Computed values

Within r2SCAN, monoclinic In4As3PS4 (space group No. 8) is found to have an energy of mixing from InAsS and InPS in the P21/m structure of -1.003 meV/atom.
monoclinic diarsenic trioxide (space group No. 5) was studied in LDA, where its theoretical band gap equals 3.2 eV. When As2O3 (monoclinic, P21/c) is measured, the band gap is 4.0 eV.
Within HSE06, the (1 0 0) facet of tetragonal intermetallic SrAu5Ga (space group No. 119) (slab thickness = 3.6 Å) (remark: doubtful: it includes the strain energy of another functional's geometry) is found to have a surface energy of 0.8 J/m².
A Pt-for-Pd substitution (Pt_Pd) in trigonal calcium palladium germanide Ca6Pd2Ge (space group No. 157) (1 in every 6 substituted) was studied in HSEsol, where its density of states within about 0.4 eV of the Fermi level equals 0.464 states/eV per atom.
The (1 1 0) facet of cubic intermetallic MgYAuCu (space group No. 216) (slab thickness = 7.1 Å) was studied in r2SCAN+D3(BJ) (remark: doubtful), where its density of states within about 0.2 eV of the Fermi level equals 0.487 states/eV per atom.
Within LDA, a La-for-Ba substitution (La_Ba) in monoclinic barium diazide (space group No. 11) (1 in every 4 substituted) (remark: doubtful: it includes the strain energy of another functional's geometry) is found to have a substitution energy of 0.9 eV.
Within GAM, a Fe-for-Ni substitution (Fe_Ni) (site 1 of 2) in tetragonal intermetallic Ni3AgAl4 (space group No. 123) (1 in every 12 substituted) is found to have a density of states within about 0.4 eV of the Fermi level of 0.376 states/eV per atom, a spin polarisation near the Fermi level of -3.62 %, a net spin moment of the cell of 1.776 μB and a largest spin moment on one atom of 1.683 μB.
Within PBEsol, the (1 1 0) facet of monoclinic niobium tungsten germanide NbWGe4 (space group No. 12) (slab thickness = 6.2 Å) is found to have a work function of 4.8 eV.